DFT results

[rev-vdW-DF2] V2Nb2S5Se3 in Pm: mean density of states in a window of roughly ±0.4 eV centred on E_F = 0.596 states/eV per atom, spin polarization P close to the Fermi level = 11.04 %, largest local spin magnetic moment μ_spin = 0.807 μB